DFT results

At the PBEsol level, Pb$_2$AlCo$_2$ (#164) shows a wavenumber of the lowest-lying optical phonon at the Brillouin zone centre (negative if imaginary) of 61.48 cm⁻¹. At the PBEsol level, Sn4Si2TeSe (P-6m2) shows a wavenumber of the lowest-lying optical phonon at the Brillouin zone centre (negative if imaginary) of 36.02 cm⁻¹. According to MACE-MPA-0 (machine-learned potential), NbCuO$_3$ (#148) has a wavenumber of the lowest-lying optical phonon at the Brillouin zone centre (negative if imaginary) of 70.66 cm⁻¹. According to SevenNet-l3i5 (machine-learned potential), Mg$_2$Hg$_2$S$_3$Te (#8) has a wavenumber of the lowest-lying optical phonon at the Brillouin zone centre (negative if imaginary) of 27.34 cm⁻¹. According to CHGNet 0.3.0 (machine-learned potential), RhMoSr$_2$O$_6$ (#148) has a wavenumber of the lowest-lying optical phonon at the Brillouin zone centre (negative if imaginary) of -38.14 cm⁻¹. At the r²SCAN+rVV10 level, MoSeTe (#12) shows a wavenumber of the lowest-lying optical phonon at the Brillouin zone centre (negative if imaginary) of -196.9 cm⁻¹. At the PET-OMAD-S+D3(BJ) (machine-learned potential) level, SnLi$_2$Te$_3$ (#44) shows a wavenumber of the lowest-lying optical phonon at the Brillouin zone centre (negative if imaginary) of 20.86 cm⁻¹. According to rev-vdW-DF2, CaMgPF (P4/nmm) has a wavenumber of the lowest-lying optical phonon at the Brillouin zone centre (negative if imaginary) of 74.09 cm⁻¹.